First-principles data

compound	space group	method	result
NH4AsO2	P21/c	r2SCAN+rVV10	b-axis electron effective mass 0.60 mₑ; conduction-band effective mass along a 1.6 mₑ; effective electron mass along c* 4.2 mₑ
BaCaTa2O7	Immm	DFT-r2SCAN	b-axis electron effective mass 0.37 mₑ; conduction-band effective mass along a 0.41 mₑ
Ra2US4	#55	r2SCAN+rVV10	me* along c 2.0 mₑ; conduction-band effective mass along a 4.2 mₑ; b-axis electron effective mass 7.9 mₑ
Cs2CaAt2Cl2	#139	r2SCAN+rVV10	conduction-band effective mass parallel to the ab plane 0.32 mₑ; me* along c 0.29 mₑ
RbMgInBr6	#163	r2SCAN+rVV10	conduction-band effective mass parallel to the ab plane 0.75 mₑ; me* along c 1.2 mₑ
AgNb(AsO4)2	#164	DFT-r2SCAN	conduction-band effective mass parallel to the ab plane 0.77 mₑ; me* along c 27 mₑ
strontium zincate	#166	DFT-r2SCAN	conduction-band effective mass parallel to the ab plane 0.68 mₑ; me* along c 0.44 mₑ
A-type dicerium trioxide	-	r2SCAN+U	conduction-band effective mass parallel to the ab plane 3.4 mₑ; me* along c 1.5 mₑ